At the DFT (r2SCAN) level, a Ga atom (neighbours O at 1.76, 1.78 and 1.80 Å; nearest metal Zn at 3.00 Å; 2.09 Å from the defect) at an O vacancy (charge +2; the missing O was bonded to 2 Ga and 1 Zn; nearest metals Ga at 2.1 Å, Zn at 2.6 Å, Zn at 3.0 Å, Ga at 3.3 Å and Zn at 3.4 Å) in amorphous Ga-Zn mixed oxide with a molar Ga-to-Zn ratio of 1:5 (remark: such values missed their lab check; a learned potential made the glass) shows a quadrupole coupling C_Q of ⁷¹Ga of 64.9 MHz and a field-gradient asymmetry η of 0.27. According to DFT (r2SCAN), a Ga atom (with a share of the trapped electrons; neighbours O at 1.87, 1.88 and 1.90 Å; nearest metal Ga at 2.46 Å; 1.63 Å from the defect) at an O vacancy (charge 0; the missing O was bonded to 3 Ga; nearest metals Ga at 1.5 Å, Ga at 1.6 Å, Ga at 2.1 Å, Ga at 3.6 Å and Ga at 3.7 Å) in amorphous Ga-Zn oxide (Ga:Zn = 5:1) (remark: such values missed their lab check; a learned potential made the glass) has a quadrupole coupling C_Q of ⁷¹Ga of 22.7 MHz and a field-gradient asymmetry η of 0.76. At the HSE06 on r2SCAN geometries level, a Ga atom (bonded to 4 O; 3.40 Å from the defect) at interstitial H (charge -1; as H on metal; nearest metals Zn at 1.6 Å, Zn at 1.8 Å, Ga at 3.1 Å, Ga at 3.1 Å and Zn at 3.3 Å) in amorphous Ga-Zn mixed oxide with a molar Ga-to-Zn ratio of 1:1 (remark: such values missed their lab check; a learned potential made the glass; usually not the lowest form at this charge) shows a quadrupole coupling C_Q of ⁷¹Ga of 21.9 MHz. According to DFT (r2SCAN), a Ga atom (bonded to 5 O; 2.44 Å from the defect) at interstitial H (charge -1; as a hydroxyl; nearest metals Ga at 2.4 Å, In at 2.8 Å, Zn at 2.9 Å, Zn at 3.0 Å and Ga at 3.6 Å) in amorphous phase of In-Ga-Zn-O with 3:2:1 cation stoichiometry (remark: such values missed their lab check; a learned potential made the glass; it may ionize in a larger cell; metals trap two of the electrons, and in HSE06 such forms are almost never as stable as charge +1; includes a lasting rearrangement of the glass) has a quadrupole coupling C_Q of ⁷¹Ga of 18.3 MHz and a field-gradient asymmetry η of 0.46. At the LAK on r2SCAN geometries level, a Ga atom (bonded to 4 O; 3.94 Å from the defect) at an O vacancy (charge +2; the missing O was bonded to 2 In and 1 Zn; nearest metals In at 2.2 Å, In at 2.3 Å, Zn at 2.5 Å, Zn at 2.9 Å and Ga at 3.5 Å) in amorphous In-Ga-Zn oxide (In:Ga:Zn = 2:1:2) (remark: such values missed their lab check; a learned potential made the glass) shows a quadrupole coupling C_Q of ⁷¹Ga of -17.7 MHz. According to LAK on r2SCAN geometries, a Ga atom (bonded to 4 O; 3.70 Å from the defect) at an O vacancy (charge +2; the missing O was bonded to 3 Ga; nearest metals Ga at 2.4 Å, Ga at 2.7 Å, Ga at 2.9 Å, Ga at 3.3 Å and Ga at 3.5 Å) in amorphous phase of In-Ga-Zn-O with 1:4:1 cation stoichiometry (remark: such values missed their lab check; a learned potential made the glass; the sign means little, as η is near 1) has a quadrupole coupling C_Q of ⁷¹Ga of -15.2 MHz. At the DFT (r2SCAN) level, a Ga atom (bonded to 4 O at 1.81 to 1.91 Å) in amorphous In-Ga mixed oxide with a molar In-to-Ga ratio of 1:2 (defect-free, melt-quenched sample 5) (remark: such values missed their lab check; a learned potential made the glass) shows a quadrupole coupling C_Q of ⁷¹Ga of 23.4 MHz and a field-gradient asymmetry η of 0.89. At the DFT (r2SCAN) level, a Ga atom (bonded to 5 O at 1.86 to 2.01 Å) in amorphous In-Ga mixed oxide with a molar In-to-Ga ratio of 2:1 (defect-free, melt-quenched sample 8) (remark: such values missed their lab check; a learned potential made the glass) shows a quadrupole coupling C_Q of ⁷¹Ga of -9.5 MHz and a field-gradient asymmetry η of 0.39. At the LAK on r2SCAN geometries level, a Ga atom (bonded to 4 O; 3.33 Å from the defect) at interstitial H (charge -1; as a hydroxyl; nearest metals Ga at 2.4 Å, Zn at 2.6 Å, In at 2.8 Å, Ga at 3.0 Å and Ga at 3.1 Å) in amorphous In-Ga-Zn oxide (In:Ga:Zn = 2:3:1) (remark: such values missed their lab check; a learned potential made the glass; metals trap two of the electrons, and in HSE06 such forms are almost never as stable as charge +1; includes a lasting rearrangement of the glass) shows a quadrupole coupling C_Q of ⁷¹Ga of 23.0 MHz. According to DFT (r2SCAN), a Ga atom (bonded to 4 O; 3.54 Å from the defect) at an O vacancy (charge +2; the missing O was bonded to 1 In, 1 Ga and 2 Zn; nearest metals Zn at 2.2 Å, Zn at 2.4 Å, Ga at 2.5 Å, In at 2.6 Å and Ga at 3.5 Å) in a-InGaZnO<sub>4</sub> (remark: such values missed their lab check; a learned potential made the glass) has a quadrupole coupling C_Q of ⁷¹Ga of -6.2 MHz and a field-gradient asymmetry η of 0.56. At the HSE06 on r2SCAN geometries level, a Ga atom (bonded to 4 O; 3.56 Å from the defect) at interstitial H (charge -1; as H on metal; nearest metals Ga at 1.5 Å, In at 2.3 Å, Ga at 3.2 Å, In at 3.3 Å and Ga at 3.3 Å) in amorphous In-Ga mixed oxide with a molar In-to-Ga ratio of 1:1 (remark: such values missed their lab check; a learned potential made the glass; usually not the lowest form at this charge) shows a quadrupole coupling C_Q of ⁷¹Ga of 35.4 MHz. At the LAK on r2SCAN geometries level, a Ga atom (bonded to 4 O; 3.44 Å from the defect) at an O vacancy (charge 0; the missing O was bonded to 2 Ga and 1 Zn; nearest metals Zn at 1.5 Å, Ga at 1.9 Å, Ga at 2.4 Å, Zn at 3.2 Å and Zn at 3.4 Å) in amorphous Ga-Zn oxide (Ga:Zn = 1:2) (remark: such values missed their lab check; a learned potential made the glass; the sign means little, as η is near 1) shows a quadrupole coupling C_Q of ⁷¹Ga of 7.9 MHz. At the DFT (r2SCAN) level, a Ga atom (bonded to 4 O; 1.89 Å from the defect) at an O vacancy (charge +2; the missing O was bonded to 3 Ga; nearest metals Ga at 1.8 Å, Ga at 1.9 Å, Ga at 3.3 Å, Ga at 3.5 Å and Ga at 3.6 Å) in amorphous In-Ga mixed oxide with a molar In-to-Ga ratio of 1:5 (remark: such values missed their lab check; a learned potential made the glass; includes a lasting rearrangement of the glass) shows a quadrupole coupling C_Q of ⁷¹Ga of -17.9 MHz and a field-gradient asymmetry η of 0.72. At the HSE06 on r2SCAN geometries level, a Ga atom (bonded to 4 O; 3.96 Å from the defect) at an O vacancy with one H 4.2 Å away (charge -1; as H on metal; the missing O was bonded to 1 Ga and 3 Zn; the metals nearest to the vacant site are Zn at 1.4 Å, Zn at 1.4 Å, Zn at 1.6 Å, Zn at 3.4 Å and Zn at 3.4 Å) in amorphous phase of In-Ga-Zn-O with 1:3:6 cation stoichiometry (remark: such values missed their lab check; a learned potential made the glass; metals trap two of the electrons, and in HSE06 such forms are almost never as stable as charge +1) shows a quadrupole coupling C_Q of ⁷¹Ga of -21.9 MHz. At the HSE06 on r2SCAN geometries level, a Ga atom (neighbours O at 1.85, 1.85, 2.03 and 2.13 Å; H at 1.64 Å; nearest metal In at 3.03 Å; 1.64 Å from the defect) at an O vacancy holding one H (charge +1; as H on metal; the missing O was bonded to 3 In and 1 Ga; nearest metals Ga at 1.8 Å, In at 2.2 Å, In at 2.5 Å, In at 2.8 Å and In at 3.6 Å) in amorphous phase of In-Ga-Zn-O with 10:1:1 cation stoichiometry (remark: such values missed their lab check; a learned potential made the glass; the structure isn't a minimum in HSE06) shows a quadrupole coupling C_Q of ⁷¹Ga of 17.5 MHz and a field-gradient asymmetry η of 0.49. According to DFT (r2SCAN), a Ga atom (bonded to 4 O; 3.75 Å from the defect) at an O vacancy holding two H (charge 0; as two H on metals; the missing O was bonded to 2 Ga and 1 Zn; nearest metals Ga at 1.7 Å, Zn at 1.8 Å, Ga at 2.1 Å, Ga at 3.0 Å and Ga at 3.3 Å) in amorphous Ga-Zn mixed oxide with a molar Ga-to-Zn ratio of 2:1 (remark: such values missed their lab check; a learned potential made the glass) has a quadrupole coupling C_Q of ⁷¹Ga of 10.3 MHz and a field-gradient asymmetry η of 0.85. According to LAK on r2SCAN geometries, a Ga atom (bonded to 4 O; 2.80 Å from the defect) at an O vacancy holding two H (charge +2; as one H on metal and a hydroxyl; the missing O was bonded to 2 Ga and 2 Zn; nearest metals Zn at 1.5 Å, Ga at 1.9 Å, Zn at 2.2 Å, Ga at 2.3 Å and Ga at 3.3 Å) in amorphous phase of In-Ga-Zn-O with 1:3:2 cation stoichiometry (remark: such values missed their lab check; a learned potential made the glass; the sign means little, as η is near 1) has a quadrupole coupling C_Q of ⁷¹Ga of 16.9 MHz. At the HSE06 on r2SCAN geometries level, a Ga atom (with a share of the trapped electrons; neighbours O at 1.91, 1.92 and 1.95 Å; nearest metal In at 2.82 Å; 2.52 Å from the defect) at an O vacancy holding one H (charge -1; as H on metal; the missing O was bonded to 2 In, 1 Ga and 1 Zn; nearest metals Zn at 2.0 Å, In at 2.2 Å, In at 2.3 Å, Ga at 2.5 Å and Ga at 3.3 Å) in amorphous In-Ga-Zn oxide (In:Ga:Zn = 4:1:1) (remark: such values missed their lab check; a learned potential made the glass; it may ionize in a larger cell; metals trap two of the electrons, and in HSE06 such forms are almost never as stable as charge +1; the sign means little, as η is near 1) shows a quadrupole coupling C_Q of ⁷¹Ga of 13.9 MHz and a field-gradient asymmetry η of 0.86. At the HSE06 on r2SCAN geometries level, a Ga atom (bonded to 4 O at 1.84 to 1.90 Å) in a-Ga<sub>2</sub>O<sub>3</sub> (defect-free, melt-quenched sample 5) (remark: such values missed their lab check; a learned potential made the glass) shows a quadrupole coupling C_Q of ⁷¹Ga of -22.0 MHz. At the DFT (r2SCAN) level, a Ga atom (bonded to 4 O at 1.83 to 1.86 Å) in amorphous phase of In-Ga-Zn-O with 1:2:1 cation stoichiometry (defect-free, melt-quenched sample 8) (remark: such values missed their lab check; a learned potential made the glass) shows a quadrupole coupling C_Q of ⁷¹Ga of 9.8 MHz and a field-gradient asymmetry η of 0.47. According to HSE06 on r2SCAN geometries, a Ga atom (bonded to 4 O at 1.80 to 1.89 Å) in amorphous In-Ga mixed oxide with a molar In-to-Ga ratio of 3:1 (defect-free, melt-quenched sample 5) (remark: such values missed their lab check; a learned potential made the glass) has a quadrupole coupling C_Q of ⁷¹Ga of 22.2 MHz. According to LAK on r2SCAN geometries, a Ga atom (bonded to 4 O; 3.50 Å from the defect) at an O vacancy holding one H (charge -1; as H on metal; the missing O was bonded to 1 Ga and 3 Zn; nearest metals Ga at 1.8 Å, Zn at 1.9 Å, Zn at 2.5 Å, Zn at 2.9 Å and Zn at 3.3 Å) in amorphous In-Ga-Zn oxide (In:Ga:Zn = 2:1:3) (remark: such values missed their lab check; a learned potential made the glass; it may ionize in a larger cell; metals trap two of the electrons, and in HSE06 such forms are almost never as stable as charge +1; the sign means little, as η is near 1) has a quadrupole coupling C_Q of ⁷¹Ga of -5.6 MHz. According to HSE06 on r2SCAN geometries, a Ga atom (bonded to 5 O; 3.53 Å from the defect) at interstitial H (charge -1; as a hydroxyl; nearest metals Ga at 2.3 Å, Zn at 2.5 Å, In at 2.6 Å, In at 2.8 Å and Zn at 2.8 Å) in amorphous phase of In-Ga-Zn-O with 3:1:2 cation stoichiometry (remark: such values missed their lab check; a learned potential made the glass; it may ionize in a larger cell; metals trap two of the electrons, and in HSE06 such forms are almost never as stable as charge +1; the sign means little, as η is near 1) has a quadrupole coupling C_Q of ⁷¹Ga of -10.4 MHz.